When the (111) Al2 Si1 Zr1 surface (space group Pmma, #51) is calculated with r2SCAN, the specific surface energy is 1.30 J m-2.

We ran r2SCAN+rVV10 on Bi4 S7 Sb1 (space group Cm, #8) and found that its total magnetic moment per atom is 0.00 μB/atom.